Simulation summary

Compound	Space group	System	Method	Remark	Result
Al₂In₂N₃As	Cm, monoclinic	+2.4% uniaxial strain along [010]	PBEsol	-	strain energy per atom 3.628 meV per atom; axial stress under uniaxial loading (tensile positive) 3.338 GPa
TaSiC₂	P3m1, trigonal	+1.5% biaxial strain in the (0001) plane	AM05	-	strain energy per atom 6.731 meV per atom; mean in-plane stress (negative in compression) 5.939 GPa
K4AgAuSbAs	Cm	-0.75% biaxial strain in the (001) plane	PET-OMAD-S (machine-learned potential)	-	strain energy per atom 0.393 meV per atom; mean in-plane stress (negative in compression) -0.277 GPa
3C-SiC	-	+1.2% uniaxial strain along [001]	MACE-MPA-0 (machine-learned potential)	-	strain energy per atom 1.157 meV per atom; axial stress under uniaxial loading (tensile positive) 2.959 GPa
In6SbAs5	P3m1	-2% uniaxial strain along [0001]	GFN1-xTB (tight binding)	-	strain energy per atom 1.779 meV per atom; axial stress under uniaxial loading (tensile positive) -0.952 GPa
ordered In₀.₅Ga₁.₅O₃	Cm, monoclinic	+1.5% biaxial strain in the (001) plane, other dimensions held	GFN1-xTB (tight binding)	-	strain energy per atom 4.404 meV per atom; mean in-plane stress (negative in compression) 3.830 GPa
M'-TaDyO₄	-	-1% uniaxial strain along [010]	PBEsol	not the ground state; doubtful	strain energy per atom 0.684 meV per atom
ScInGa2O6	R3	-0.75% biaxial strain in the (0001) plane	PBEsol	-	strain energy per atom 1.621 meV per atom; mean in-plane stress (negative in compression) -2.967 GPa